Simulation summary

We ran r²SCAN+rVV10//rev-vdW-DF2 on the reaction CH3C(O)2CC(O)O* → CH3C(O)O* + CC(O)O* on Rh(100) (remark: the same calculation in rev-vdW-DF2 missed its lab check) and found that its activation energy from the adsorbed reactant is 0.83 eV.
When (CH3)2NNH2* dissociation to CH3N(CH2)NH2* + H* on F/Mo(110) with 10.7 F atoms/nm² (1.12 nm² cell) is calculated with r²SCAN+rVV10//rev-vdW-DF2 (remark: the same calculation in rev-vdW-DF2 missed its lab check on clean surfaces' barriers; the layer rearranges into a higher form than its reference, and a lower one may exist; the layer has a lower arrangement that the search missed; the barrier may be too high, as the path starts above the reactants' lowest state), the activation energy from the adsorbed reactant is 0.77 eV.
We ran RPBE//rev-vdW-DF2 on the elementary step SiH4* ⟶ SiH3* + H* on an Ir(211) surface precovered with hexafluoroacetylacetonate at 1.6 nm⁻² (1.82 nm² cell, hfac: hexafluoroacetylacetonate) (remark: it may split as it lands; the saddle is mainly another motion than the bond's breaking; a reactant or product has no intact minimum; the reactant is unbound in this method, so this means little) and found that its activation energy from the adsorbed reactant is 0.77 eV.